DFT results

compound; symmetry; method; D_calc [g/cm³]; formation energy ΔE_cp relative to the most competing phases [meV per atom]
Cu15B16HSe31S; P1; r2SCANh; 5.60; 17